DFT results

Within r2SCAN, the (101) surface of Y3Au (space group Pnma) is found to have a surface energy of 1.11 J/m2.
Cu₂Al₂Te₃S (space group C2, No. 5) was studied in r2SCAN, where its shear modulus μ equals 29 GPa and its elastic modulus equals 76 GPa.
Within spin-polarised G0W0 from HSE06 (with r2SCAN+U's spin-orbit coupling added), Na₄CuO₃ (space group Cc, No. 9) is found to have a conduction band edge spin splitting (HSE06+G0W0 with SOC) of 0.09 eV, an Eg (HSE06+G0W0+SOC) of 4.17 eV and an E(lowest empty d) − E_CBM (G₀W₀/HSE06 + SOC) of 0.55 eV.
K₂ZnTe₂ (space group Ibam, No. 72) was studied in G0W0 from r2SCAN, where its calculated Eg,dir − Eg (G0W0, no excitonic effects) equals 0.13 eV.
Li₂CeAs₂ (space group P3̄m1, No. 164) was studied in r2SCAN, where its cell volume per atom equals 21.5 Å³ per atom.
Within diffusion Monte Carlo on cohesion (with LDA's fixed nodes, against r2SCAN), KH2PO3S (space group Cm) is found to have a DMC correction to E_coh of -0.04 eV per atom.
Within r2SCAN, Heusler Co2FeGe (space group Fm-3m) is found to have a D_calc of 8.82 g/cm³, a formation energy with respect to competing phases of -23 meV per atom, a crystal binding energy relative to isolated atoms of 4.70 eV per atom and a DOS(EF) of 0.15 per eV per atom.
CuMgInTe3 (space group I-42d) was studied in r2SCAN+rVV10, where its D_calc equals 5.22 g/cm³, its formation energy with respect to competing phases equals 17 meV per atom and its crystal binding energy relative to isolated atoms equals 3.22 eV per atom.
painite (CaAl₉ZrO₁₅(BO₃)) was studied in r2SCAN, where its shear modulus μ equals 130 GPa and its elastic modulus equals 326 GPa.
BaRh₂Ge₂ (space group I4/mmm, No. 139) was studied in revTPSS, where its magnetization M equals 0.00 μB per atom.
Mg₆RuO₈ (space group Fm3̄m, No. 225) was studied in r2SCAN, where its cell volume per atom equals 10.0 Å³ per atom.
Within r2SCAN, Er₃Fe₂Si₃ (space group Cmcm, No. 63) is found to have a D_calc of 7.98 g/cm³, a formation energy with respect to competing phases of 13 meV per atom and a DOS(EF) of 0.36 per eV per atom.
Experimentally, Ge (Fd-3m) has a density of 5.4 g/cm³ (diamond structure) and a cohesive energy of 376.6 kJ/mol (atomisation enthalpy). Within r2SCAN+rVV10, Ge is found to have a D_calc of 5.34 g/cm³, a formation energy with respect to competing phases of -1 meV per atom and a crystal binding energy relative to isolated atoms of 4.06 eV per atom.
As measured, CaY2Se4 (Yb3Se4 type) has a density of 4.47 g/cm³ (X-ray). CaY₂Se₄ (space group P2/m, No. 10) was studied in r2SCAN, where its D_calc equals 4.45 g/cm³, its formation energy with respect to competing phases equals 14 meV per atom and its crystal binding energy relative to isolated atoms equals 5.14 eV per atom.
RbAuTe (space group P6₃/mmc, No. 194) was studied in the RPA on a second structure type (on r2SCAN's orbitals), where its RPA relative energy of the half-Heusler phase equals 375 meV per atom and its absolute RPA energy difference from the half-Heusler structure equals 375 meV per atom.
Y₃Ni₃Ga₈(123) (space group Immm, No. 71) (spin polarization neglected) was studied in PBEsol, where its work function Φ equals 4.09 eV.